First-principles data

Pmmn TaNi3(010) covered by Fm-3m Ac(111) by r²SCAN+rVV10 -> interface separation energy 3.57 J m⁻², minimum distance across the interface d_min 2.56 Å, work function of Ac minus that of TaNi3 -1.61 eV
Fm-3m Mg2Si(110) covered by F-43m YNiBi(110) by r²SCAN+rVV10 -> interface separation energy 1.85 J m⁻², minimum distance across the interface d_min 2.30 Å, interfacial dipole 0.06 eV